formula, symmetry, case, method, IP [eV]
MgTe, R-3m, (01-15) facet, r²SCAN, 5.04
Li2Si2O5, Pbcn, (001) facet, r²SCAN, 6.51